Computed values

## SrBiS2F (P4/nmm), F vacancy defect
DD-RSH-CAM results
remark: By its imaginary polar vibration the perfect crystal would distort at 0 K, and these numbers are for the undistorted form
(+/0) defect level above the top of the valence band: 1.17 eV
(+/0) defect level below the bottom of the conduction band: 0.00 eV

## ZnGa2O4 (Imma), Ga on Zn's site
DD-RSH-CAM results
(+/0) defect level above the top of the valence band: 4.84 eV
(+/0) defect level below the bottom of the conduction band: 0.03 eV

## Li5TaO5 (C2/m), substitutional W on the Ta site
HSE06 results
(+/0) defect level above the top of the valence band: 3.55 eV
(+/0) defect level below the bottom of the conduction band: 1.82 eV
(0/−) defect level above the top of the valence band: 4.44 eV
(0/−) defect level below the bottom of the conduction band: 0.92 eV

## GaP, substitutional Si on the Ga site complexed with substitutional O on the P site
r²SCAN results
(2+/0) defect level above the top of the valence band: 0.62 eV

## CdGaAsS (R3m), substitutional O on the As site
HSE06 results
remark: further charges may be stable
(+/−) defect level above the top of the valence band: 1.33 eV
(+/−) defect level below the bottom of the conduction band: 0.06 eV

## La2Ag2O2TeSe (P4mm), H interstitial
r2SCAN with HSE06 band edges results
remark: further charges may be stable
(+/−) defect level above the top of the valence band: 1.07 eV
(+/−) defect level below the bottom of the conduction band: 0.97 eV

## Zn2TeSe (P3m1), F on Te's site
DD-RSH-CAM results
(+/−) defect level above the top of the valence band: 1.55 eV
(+/−) defect level below the bottom of the conduction band: 0.42 eV

## ordered Hf0.5Zr0.5O2 (Pc), H interstitial complexed with a Zr vacancy defect, alloy with ordered site occupancy
r²SCAN results
remark: the host may rearrange around v_Zr–H_i(+2); a lower state of v_Zr–H_i(+2) may be missing; the host may rearrange around v_Zr–H_i(+1)
(2+/+) defect level above the top of the valence band: -0.02 eV